First-principles data

Crystal  System  Functional  Remark  Rate coefficient for ionization by electron impact (Maxwell–Boltzmann distribution, k_BT_e = 2 eV) [m³/s]  Rate coefficient for ionization by electron impact (Maxwell–Boltzmann distribution, k_BT_e = 3 eV) [m³/s]  Rate coefficient for ionization by electron impact (Maxwell–Boltzmann distribution, k_BT_e = 5 eV) [m³/s]  Rate coefficient for ionization by electron impact (Maxwell–Boltzmann distribution, k_BT_e = 10 eV) [m³/s]
gaseous GaMe2(NSi2H6)  name: (disilylamido)dimethylgallium  binary-encounter-Bethe (BEB) theory on G0W0 levels//ωB97X-D3(BJ)  not checked against measurements  4.6e-16  4.1e-15  2.8e-14  1.5e-13